Calculated properties

Mn2Ti3SnO12 [P-421m], transition: either / HSE06 fit to orders / Curie-Weiss temperature from HSE06 energy mapping -3 K